{"compound": "(111) BN surface", "space_group": "F4̄3m, cubic", "system": "18.8 Å slab cleaved between layers 1.56 Å apart to expose B and N on opposite faces, positions optimized in the 1×1 cell, boron lying 1.99 Å below the highest atom of the boron face", "method": "DFT-r2SCAN", "remark": "may depend on the slab's thickness; the slab has begun to turn into another phase", "outward relaxation relative to the bulk-terminated position [Å]": 0.00, "magnitude of the lateral shift from the unrelaxed bulk position [Å]": 0.00, "q_Bader [e]": 2.23, "closest B-N contact [Å]": 1.556, "atomic moment μat [Bohr magnetons]": 0.03}
{"compound": "Mo", "space_group": "Im3̄m, cubic", "system": "Cu-Cu pair (Cu on Mo's site), 108-site cell, d_pair = 3.24 Å, site-to-site distance 3.15 Å, 4 host neighbors in common", "method": "DFT-r2SCAN", "excess relaxation volume of the pair over the two separated defects combined [Å³]": -0.1, "maximum host-atom displacement [Å]": 0.06, "net Bader charge of copper [e]": -0.42, "closest Cu-Mo contact [Å]": 2.73, "displacement of Cu from the ideal lattice site [Å]": 0.04}
{"compound": "amorphous InZnO_x (In/Zn = 1/1)", "system": "In atom (bonded to 4 O; 4.00 Å from the defect) at interstitial H (charge -1; as a hydroxyl; nearest metals In at 2.5 Å, In at 2.5 Å, In at 2.7 Å, Zn at 2.8 Å and In at 2.9 Å)", "method": "DFT-r2SCAN", "remark": "such values missed their lab check, which had only other elements; a learned potential made the glass; it may ionize in a larger cell; metals trap two of the electrons, and in HSE06 such forms are almost never as stable as charge +1", "¹¹⁵In nuclear quadrupole coupling constant (C_Q) [MHz]": -285, "quadrupolar asymmetry": 0.66}
{"compound": "β-Ga₂O₃", "space_group": "C2/m, monoclinic", "system": "Cr_Ga center, octahedral Ga site, charge state +1, 2 unpaired electrons", "method": "HSE06 (partly with r2SCAN force constants) + T-matrix", "remark": "not checked against measurements; the defect's scattering is probably a little low; a charged defect's resonance can depend on the cell's size; leaves out scattering by the defect's spin or reorientation; the change in the bonds probably reaches beyond the atoms calculated", "first (lowest) phonon-scattering resonance frequency, from phase shifts, whether sharp or broad [THz]": 2.7}
{"compound": "amorphous InGaZnO₄ with a surface OH density of 6.9 nm⁻²", "system": "surface O atom (bonded to 2 Ga, and to Hf of the adsorbate; 1.4 Å below the adsorbate-free surface's top heavy atom) beside the adsorbed product of the step O-Hf(NEtMe)3* + H2O → O-Hf(NEtMe)2(OH)* + HNEtMe (earlier: Hf(NEtMe)4 binds at O-H and loses NEtMe as HNEtMe), adsorbed at a surface density of 0.86 × 10¹⁴ per cm²", "method": "r2SCAN on r2SCAN+rVV10 geometries", "remark": "one small patch, and a learned potential made the glass; the surface is metastable, as it has a lower form; the product may have lower forms", "Bader charge on O in the ground state [e]": -1.31, "QTAIM charge of O in the presence of the core hole, including the hole's charge [e]": -0.79}
{"compound": "cuprite (Cu₂O)", "system": "Rh_Cu center", "method": "DFT-r2SCAN", "remark": "the spin is unsure", "N_unpaired (q = +1)": 1, "N_unpaired (q = -1)": 1, "Rh local moment for q = +1 (PAW sphere) [Bohr magnetons]": 0.59, "Rh local moment for q = -1 (PAW sphere) [Bohr magnetons]": 0.31}
{"compound": "(101̄0)-oriented AlN with one Al–OH bond per surface Al and one N–H bond per surface N", "system": "etch step *NH + HBr(g) → Br (held as an anion, near the surface but with no covalent bond to it) + *NH-H (HBr splitting its H-Br bond), simulation box with 0.93 nm² in-plane area", "method": "r2SCAN+rVV10", "remark": "the surface is metastable, as it has a lower form", "calculated electronic gap of the starting thin slab model, counting surface states [eV]": 5.09}
{"compound": "amorphous GaZnO_x (Ga/Zn = 2/1)", "system": "Ga atom (bonded to 4 O; to 5 O without the defect; 2.47 Å from the defect) at an O vacancy holding one H (charge +1; as H on metal; the missing O was bonded to 2 Ga and 1 Zn; nearest metals Zn at 1.9 Å, Ga at 2.0 Å, Ga at 2.5 Å, Ga at 3.1 Å and Ga at 3.2 Å)", "method": "LAK on r2SCAN geometries", "remark": "such values missed their lab check; a learned potential made the glass", "⁷¹Ga NMR quadrupolar coupling parameter C_Q [MHz]": 6.6}
{"compound": "TiO2", "space_group": "P42/mnm", "system": "cleavage on the (111) plane, rutile-type structure, a corrugated cut whose sides interlock by 0.24 Å, with O outermost on both sides", "method": "DFT-r2SCAN", "remark": "not checked against measurements; may depend on the slab's thickness; this cut was chosen for its relaxed work, and a flat one may break fewer bonds", "unrelaxed work of separation (both surfaces combined) [J/m^2]": 6.25, "unrelaxed cleavage energy per broken bond [eV]": 1.86}
{"compound": "the reaction SiCl2F2* → SiCl2F* + F* on Ru/Si-terminated CsCl-type RuSi(110) precovered with 12.3 F per nm²", "system": "0.97 nm² cell", "method": "r2SCAN+rVV10//rev-vdW-DF2", "remark": "the same calculation in rev-vdW-DF2 missed its lab check on clean surfaces' barriers; the layer has a lower arrangement that the search missed; the surface itself rearranges; counts from the reactant's rearranged layer; may include a further rebuilding of the surface; only an estimate, as no saddle converged", "TS energy vs. gas-phase reactant [eV]": 1.63, "ΔΔE_TS (covered − clean, each vs. gas phase) [eV]": 1.10}
{"compound": "m-HfO₂", "system": "nearest-neighbor Ti_Hf–Zr_Hf pair, charge -1, spin 1/2, about C1 symmetry, nucleus: Hf with 7 O at 2.04 to 2.29 Å, 3.22 Å from the atom with the most spin", "method": "r2SCAN on HSE06 geometries", "net spin within the atom's Voronoi cell [electrons]": 0.001}
{"compound": "atomic H adsorbed on Co/Si-terminated CoSi(100) precovered with 0.6 iPr-dad per nm²", "system": "1.56 nm² cell, iPr-dad: 1,4-diisopropyl-1,4-diazabutadiene", "method": "rev-vdW-DF2", "remark": "this method missed its lab check on clean surfaces", "E_form (ref. H₂(g)) [eV]": -0.38}
{"compound": "glassy Hf₂Si₂O₅N₂", "system": "reaction Hf-N + H2 → Hf-H + H-N of one molecule with one Hf-N bond, cleavage product of one typical scissile bond (2.41 Å), from attack at Hf bearing 5 O and 3 N, leaving-group N attached to 2 Si and 2 Hf at 90°, 97° and 129° to the original bond", "method": "r2SCAN+rVV10", "remark": "a learned potential made the glass; other bonds change too; the attacked bond doesn't fully break; the search may have missed a lower form; the product is barely a minimum", "net Bader charge of the hafnium atom under attack [e]": 2.52, "QTAIM charge of the leaving N atom [e]": -2.01, "net atomic charge of the molecule's attacking H from Bader analysis [e]": -0.48, "partial charge (Bader) on the transferred H [e]": 0.35}
{"compound": "interstitial H near the interface of Si3N4 on Si(111)", "system": "0.8 Å into the amorphous Si3N4 from interface 2, bonded to 1 N at charge +1, bonded to 1 Si at charge -1, Fermi level at the VBM of Si, against H2 molecules", "method": "DFT-r2SCAN", "remark": "one site in one model; the H stays a proton, with its electrons on the stack's own atoms; not checked against measurements", "defect formation energy E_f for q = 0 [eV]": 0.48}
{"compound": "a 6-layer stack of WSe2 in AbA BcB AbA BcB CaC AbA stacking", "system": "sites lettered from the bottom, anions in capitals", "method": "rev-vdW-DF2 with spin-orbit coupling", "remark": "not checked against measurements", "valence band edge Ev(K) relative to the vacuum above the top surface [eV]": -5.085, "layer 1 character of the valence-band maximum (bottom layer = 1) [%]": 0.00, "layer 2 character of the valence-band maximum (bottom layer = 1) [%]": 0.00, "layer 3 character of the valence-band maximum (bottom layer = 1) [%]": 0.00, "layer 4 character of the valence-band maximum (bottom layer = 1) [%]": 0.00, "layer 5 character of the valence-band maximum (bottom layer = 1) [%]": 1}
{"compound": "amorphous In-Zn oxide (In:Zn = 1:5)", "system": "O atom (neighbours Zn at 1.89 Å (which has 4 O), Zn at 1.95 Å (4 O), Zn at 1.97 Å (4 O), Zn at 2.07 Å (4 O); 3.86 Å from the defect) at an O vacancy (charge 0; the missing O was bonded to 2 In and 2 Zn; nearest metals In at 1.5 Å, Zn at 2.0 Å, In at 2.5 Å, Zn at 2.5 Å and Zn at 3.3 Å), 1 eV broadening, energy scale calibrated to ZnO's measured peak", "method": "r2SCAN with half a core hole", "remark": "not checked against measurements; a learned potential made the glass; includes a lasting rearrangement of the glass", "O K-edge σ_abs at peak 1 of 3 [Mb]": 1.10, "O K-edge XAS intensity at the top of peak 2 of 3 (as a cross section) [Mb]": 0.66, "peak absorption cross section σ_peak at the oxygen K edge (3rd peak out of 3) [Mb]": 0.41}
{"compound": "an O vacancy near the interface of SiO2 on the polar faces of GaN", "system": "3.0 Å into the amorphous SiO2 from interface 1, the Ga face, (0001), of GaN against SiO2, total charge 0, reaction: among the atoms of Si-Si + HF, a step that breaks Ga-F, Si-Si and O-H and forms Ga-H, Si-F and Si-F", "method": "DFT-r2SCAN", "remark": "one path at one site in one model; not checked against measurements", "energy of reaction (final minus initial state) [eV]": -1.20}
{"compound": "bare monoclinic ZrO2(-111)", "system": "Ti atom (in C9H21O3Ti; bonded to 3 O, and to 2 O of the surface) of reacted Ti(OiPr)4 (split into C9H21O3Ti (on O and Zr) and C3H7O (on Zr)), coverage 0.56 per nm²", "method": "r2SCAN ΔSCF on r2SCAN+rVV10 geometries", "remark": "not checked against measurements; other products may be lower; less sure, as electrons probably drifted into a level that the hole pulls down; less sure for a transition metal in a compound", "core-level Ti 2p3/2 binding-energy shift (relative to Ti bonded to 4 O in gaseous Ti(OiPr)4) [eV]": 0.34, "final-state (screening) part of the Ti 2p3/2 shift (relative to Ti bonded to 4 O in gaseous Ti(OiPr)4) [eV]": -1.28}
{"compound": "amorphous In-Ga oxide (In:Ga = 2:1)", "system": "O atom (bonded to 2 In and 1 Ga; 3.89 Å from the defect) at interstitial H (charge -1; as H on metal; nearest metals Ga at 1.7 Å, In at 2.2 Å, In at 2.8 Å, Ga at 2.9 Å and Ga at 3.1 Å)", "method": "LAK on r2SCAN geometries", "remark": "such values missed their lab check; a learned potential made the glass; the structure isn't a minimum in HSE06; usually not the lowest form at this charge", "¹⁷O C_Q [MHz]": 5.26}
{"compound": "amorphous InZnO_x (In/Zn = 2/1)", "system": "In atom (bonded to 5 O at 2.04 to 2.22 Å), quenched, defect-free, sample ID 7", "method": "r2SCAN with semicore states", "remark": "such values missed their lab check, which had only other elements; a learned potential made the glass", "¹¹⁵In nuclear quadrupole coupling constant (C_Q) [MHz]": 199}
{"compound": "rhombohedral BaTiO₃", "space_group": "R3m, rhombohedral", "system": "Pd_Ti center", "method": "r2SCAN with HSE06 band edges", "remark": "not converged with the cell's size; less sure for a partly filled d or f shell; a charge may not be stable; a lower state may be missing; the carriers may be the host's own; the host's gap is unsure", "(3−/4−) defect level above the top of the valence band [eV]": 3.85, "(3−/4−) defect level below the bottom of the conduction band [eV]": 0.11}
{"compound": "cubic ZnSe", "system": "I_Se center", "method": "DD-RSH-CAM", "I–Zn nearest-neighbour bond length for charge +1 [Å]": 2.74, "displacement of I from the lattice site in charge state +1 [Å]": 0.00}
{"compound": "(0001)-oriented β-Si₃N₄ with 6.0 NH₂ and 6.0 NH surface species per nm²", "system": "band of the rock of NH2 bonded to Si (3 modes per cell) at the reacting site before the step N-H* + SiPh(OMe)3 → N-SiPh(OMe)2* + MeOH, computational cell 1.5 nm² in area", "method": "DFT-PBEsol", "remark": "not checked against measurements; rough, from few k-points", "IIR per cell (in-plane, x + y) [km/mol]": 370}
{"compound": "amorphous GaZnO_x (Ga/Zn = 1/1)", "system": "O atom (bonded to 2 Ga and 1 Zn; 3.84 Å from the defect) at an O vacancy with one H 3.9 Å away (charge -1; as H on metal; the missing O was bonded to 3 Ga; the metals nearest to the vacant site are Ga at 1.3 Å, Ga at 1.5 Å, Zn at 1.8 Å, Zn at 3.2 Å and Zn at 3.3 Å)", "method": "DFT-r2SCAN", "remark": "not checked against measurements; a learned potential made the glass; metals trap two of the electrons; without the cell's charged background, about 0.2 eV higher per unit of positive charge; with the core hole its sign may differ", "O 1s BE shift (initial state only) vs. mean O BE of the defect-free film [eV]": -0.08, "initial-state chemical shift of the O 1s XPS binding energy from the same atom's defect-free value [eV]": -0.16}
{"compound": "cubic Y2O3", "space_group": "Ia-3", "system": "N on O's site next to Si on Y's site, charge +3, spin 1/2, on the Y site with 6 O at a mean 2.28 Å, about C1 symmetry, nucleus: Y with 6 O at 2.18 to 2.47 Å, 3.37 Å from the atom with the most spin", "method": "PBEsol on HSE06 geometries", "net spin within the atom's Voronoi cell [electrons]": 0.009}
{"compound": "reaction HfCp(NH)Cl3* → HfCpCl3* + NH* on Hf/N-terminated HfN(100)", "method": "r2SCAN+rVV10//rev-vdW-DF2", "remark": "this method puts whole depositions too far uphill", "ΔE_rxn (species adsorbed separately) [eV]": 1.42}
{"compound": "α-cristobalite SiO₂(101) surface with 4.9 single silanol groups per nm²", "system": "Zr atom (in C9H17N2O3Zr; bonded to 2 N and 5 C, and to O of the surface) of the adsorbed product of the step O-Zr(C5H5)(NMe2)2* + O3 → O-Zr(C5H5)(NMe2)(NMeCH2-OOOH)* (earlier: ZrCp(NMe2)3 binds at O-H and loses NMe2 as HNMe2), adsorbed at a surface density of 0.61 × 10¹⁴ per cm²", "method": "HSE06 ΔSCF on r2SCAN+rVV10 geometries", "remark": "not checked against measurements; the product may have lower forms; less sure for a transition metal in a compound", "core-electron binding-energy shift, Zr 3d5/2, relative to Zr bonded to 3 N and 5 C in ZrCp(NMe2)3 gas [eV]": 1.24}
{"compound": "amorphous InZnO_x (In/Zn = 1/2)", "system": "O atom (bonded to 2 In and 2 Zn; 3.13 Å from the defect) at an O vacancy with one H 2.9 Å away (charge -1; as H on metal; the missing O was bonded to 4 Zn; the metals nearest to the vacant site are Zn at 1.5 Å, Zn at 1.6 Å, Zn at 1.8 Å, Zn at 2.3 Å and Zn at 3.2 Å)", "method": "HSE06 on r2SCAN geometries", "remark": "such values missed their lab check; a learned potential made the glass; it may ionize in a larger cell; metals trap two of the electrons, and in HSE06 such forms are almost never as stable as charge +1", "¹⁷O C_Q [MHz]": -1.62}
{"compound": "(100)-oriented Si₀.₅Ge₀.₅ (2×1 surface reconstruction, termination of 1 Cl/dimer atom)", "system": "one impact of a neutral 50 eV Ar atom, incidence at 55° to the normal, projectile path 1.64 Å from Cl raised 2.0 Å above the top and 1.44 Å from Cl raised 1.9 Å above the top, 0 K slab, depths from the highest atom of the host, negative above it", "method": "r2SCAN molecular dynamics", "remark": "one trajectory, not a mean", "kinetic energy carried by the projectile 26.8 fs into the trajectory [eV]": 44.17, "kinetic energy carried by the projectile 31.2 fs into the trajectory [eV]": 43.01, "kinetic energy carried by the projectile 38.9 fs into the trajectory [eV]": 31.45, "kinetic energy carried by the projectile 46.4 fs into the trajectory [eV]": 30.47, "kinetic energy carried by the projectile 63.3 fs into the trajectory [eV]": 25.83, "kinetic energy carried by the projectile 81.2 fs into the trajectory [eV]": 21.19}
{"compound": "missing O atom near the interface of noncrystalline Al₂O₃ with the β-Ga₂O₃(2̄01) surface", "system": "3-coordinated site (all Al) in amorphous Al₂O₃, 1.1 Å away from interface 1", "method": "HISS", "remark": "one site in one model; a metastable level in HSE06; the same calculation in HSE06 missed its lab check", "Fermi-level position of the +1/0 charge-state crossover above the β-Ga₂O₃ VBM [eV]": 4.12}
{"compound": "Rh(111) (clean surface)", "system": "C atom (bonded to H and 2 C, and to Rh of the surface; one of 4 alike) of intact adsorbed RuCp2, adsorbed at a surface density of 1.01 × 10¹⁴ per cm²", "method": "r2SCAN on r2SCAN+rVV10 geometries", "remark": "partly dissociated, with a bond stretched by over 18%; at best metastable, as a reacted form is lower", "Bader charge on C in the ground state [e]": -0.10, "QTAIM charge of C in the presence of the core hole, including the hole's charge [e]": -1.09, "number of electrons gained by the adsorbate on core-hole formation from Bader analysis, which overestimates the charge transfer": 0.93, "range of initial-state C 1s core-level shifts among like atoms (max − min) [eV]": 0.50}
{"compound": "an O vacancy near the interface of orthorhombic HfO2(100) on amorphous SiO2", "system": "0.3 Å into the orthorhombic HfO2 from interface 1, at a site bonded to 2 Hf + 1 Si", "method": "TASK", "remark": "one site in one model; the same calculation in HSE06 missed its lab check", "defect effective U parameter centered on charge state -1 [eV]": -0.05}